DFT results

the reaction Mo(CH2CHCH2)Cp(CO)2* + O* → Mo(CH2CHCH2)Cp(CO)* + CO2* on Mo(321) was studied in r2SCAN+rVV10//rev-vdW-DF2 (remark: the same calculation in rev-vdW-DF2 missed its lab check; an adsorbate's ring lies on the surface, and has nearly left its metal; the barrier may be too low, as DFT didn't follow the whole path), where its activation barrier from the separately adsorbed reactants equals 2.44 eV.

The band of the Zr-Cl stretch of Cl bonded to Zr (one mode per cell) at the reacting site after the step O-ZrCl3* + H2O → O-ZrCl2(OH)* + HCl (earlier: ZrCl4 binds at O-H and loses Cl as HCl) on amorphous InGaZnO4 surface model (OH coverage = 6.9 nm⁻²) (1.2 nm² cell) was studied in DFT (PBEsol) (remark: one small patch, and a learned potential made the glass; other bonds also changed, which the equation doesn't show; the product may have lower forms), where its mean length of the stretching bonds equals 2.351 Å.

Sc-doped polar orthorhombic HfO2 (Pca2₁) with Sc on 12.5% of cation sites and charge-compensating vacancies on 3.12% of O sites ((001) film at 0% biaxial strain, one quasi-random Hf28Sc4O62 cell, uniform polarization reversal with oxygen crossing the cation planes, through Pbcm) was studied in HSE06 on r2SCAN+rVV10 geometries, where its calculated band gap (at the transition state) equals 5.09 eV.

Within DFT (r2SCAN), a Si–Ti defect pair (Si(Ga)–Ti(Ga)) in β-gallium oxide (charge +1, at a 4-fold site of Ga and a 6-fold site of Ga, Cs symmetry, local vibrational mode: the highest of 4) is found to have a share of the mode's kinetic energy (on the defect's Si) of 0.41, a share of the mode's kinetic energy (on an O 1.65 Å from the defect's Si, the higher in share of 2 such) of 0.28 and a share of the mode's kinetic energy (on an O 1.65 Å from the defect's Si, the lower in share of 2 such) of 0.25.

Within PW6B95-D3(BJ)//ωB97X-D3(BJ), the prereaction complex for gas-phase formation of Ta(NH2)2Br3 and HBr from Ta(NH2)Br4 and NH3 by protonolysis (singlet) (remark: not checked against measurements) is found to have an enthalpy at 298 K relative to the separated reactants of -93.0 kJ/mol.

the step AlCl3* + CuI* → AlCl3I* + Cu* on the η2-CuAl(001) surface terminated by Al/Cu (setting b < c < a) was studied in RPBE//rev-vdW-DF2 (remark: the barrier may be too low, as DFT didn't follow the whole path), where its activation barrier from the separately adsorbed reactants equals 1.69 eV.

Within r2SCAN-D4//ωB97X-D3(BJ), the gas-phase dissociative electron attachment e⁻ + SeCl(NHtBu) → SeCl⁻ + NHtBu (remark: not checked against measurements) is found to have a thermochemical threshold energy at 0 K of 0.09 eV.

o-ZrO2 (Pca2₁, polar) with 3.12% of O sites vacant and uncompensated ((111) film at -2% biaxial strain, Zr32O62 cell, uniform polarization reversal with the polar and spacer layers swapping roles) was studied in r2SCAN+rVV10 (remark: not checked against measurements), where its switching barrier equals 36.7 meV per formula unit, its energy of the reversed state relative to the start, with the dopants left in place equals 14.1 meV per formula unit, its spontaneous polarization (half the charge switched along c) equals 59.9 μC/cm² and its spontaneous polarization (normal to the film) equals 35.8 μC/cm².